Calculated properties

- BN (F-43m), Si on B's site next to a vacancy of N, charge +1, spin 1/2, about Cs symmetry, nucleus: B with 3 N at 1.52 to 1.55 Å, with the most spin, mean of 2 alike: r2SCAN on HSE06 geometries ¹¹B quadrupolar coupling constant C_Q 0.77 MHz, N↑ − N↓ in the atom's Voronoi cell 0.293 electrons
- GaN, defect pair of B at the Ga position and Ca at the Ga position, charge 0, spin 1/2, about Cs symmetry, nucleus: B with 3 N at 1.45 to 1.54 Å, part of the defect, 2.9 Å from the atom with the most spin: HSE06 ¹¹B quadrupolar coupling constant C_Q 3.37 MHz, asymmetry parameter η 0.28, N↑ − N↓ in the atom's Voronoi cell -0.001 electrons, atomic p spin population ρ_p (PAW sphere) -0.004 electrons
- 4H-SiC (P63mc), defect pair of Al at the Si position and B at the Si position, 4H polytype, charge -1, spin 1/2, on the hexagonal site of Si and the quasi-cubic site of Si, about Cs symmetry, nucleus: B with 3 C at 1.60 to 1.66 Å, part of the defect, 2.5 Å from the atom with the most spin: HSE06 ¹¹B quadrupolar coupling constant C_Q 3.84 MHz, asymmetry parameter η 0.17, N↑ − N↓ in the atom's Voronoi cell 0.008 electrons, s-projected spin magnetization within the atom's PAW sphere -0.001 electrons, atomic p spin population ρ_p (PAW sphere) -0.007 electrons
- AlN, defect pair of B at the Al position and Li at the Al position, charge 0, spin 1, about C1 symmetry, nucleus: B with 4 N at 1.61 to 1.66 Å, part of the defect, 1.61 Å from the atom with the most spin: HSE06 ¹¹B quadrupolar coupling constant C_Q 0.28 MHz, asymmetry parameter η 0.65, N↑ − N↓ in the atom's Voronoi cell -0.013 electrons, s-projected spin magnetization within the atom's PAW sphere -0.005 electrons, atomic p spin population ρ_p (PAW sphere) -0.014 electrons
- sinoite (Si2N2O), defect pair of B at the Si position and a N-on-O antisite defect, charge 0, spin 1, about C1 symmetry, nucleus: B with 4 N at 1.55 to 1.59 Å, part of the defect, 1.59 Å from the atom with the most spin: r2SCAN on HSE06 geometries ¹¹B quadrupolar coupling constant C_Q 0.84 MHz, N↑ − N↓ in the atom's Voronoi cell -0.032 electrons
- cubic diamond (C), defect pair of B on a lattice site and B on a lattice site, charge -1, spin 1/2, about D3d symmetry, nucleus: B with 3 C at 1.56 Å and 1 B at 1.77 Å, part of the defect and with the most spin, mean of 2 alike: HSE06 ¹¹B quadrupolar coupling constant C_Q 2.04 MHz, asymmetry parameter η 0.00, N↑ − N↓ in the atom's Voronoi cell 0.310 electrons, s-projected spin magnetization within the atom's PAW sphere 0.016 electrons, atomic p spin population ρ_p (PAW sphere) 0.224 electrons